{"compound": "InGa₇Se₅S₃", "space_group": "P3m1, no. 156", "system": "biaxial ε∥ = -4.5%, (0001) plane", "method": "DFT-LDA", "theoretical Eg (direct) [eV]": 1.843}
{"compound": "CaCdNb4O12", "space_group": "C2/m", "system": "-1% uniaxial strain along [010]", "method": "DFT (PBEsol)", "theoretical Eg (direct) [eV]": 3.289}
{"compound": "Ta₂SnO₆", "space_group": "C2/m, no. 12", "system": "biaxial ε∥ = -2.4%, (001) plane", "method": "DD-RSH-CAM", "theoretical Eg (direct) [eV]": 4.222}
{"compound": "IF₅", "space_group": "Cmc2₁, no. 36", "system": "biaxial ε∥ = +3%, (001) plane", "method": "DFT-LDA", "theoretical Eg (direct) [eV]": 4.931}
{"compound": "CS2", "space_group": "Cmce", "system": "at 3 GPa", "method": "DD-r²SCANH", "theoretical Eg (direct) [eV]": 3.912}
{"compound": "Ge2Bi2Se5", "space_group": "Cm", "method": "HSE12", "theoretical Eg (direct) [eV]": 0.880}
{"compound": "Be₂Zn₃S₅", "space_group": "R3m, no. 160", "system": "+1.2% uniaxial deformation along [0001]", "method": "mBJ", "theoretical Eg (direct) [eV]": 3.992}
{"compound": "PbCd3S2Se2", "space_group": "R3m", "method": "DD-PBE0", "theoretical Eg (direct) [eV]": 1.953}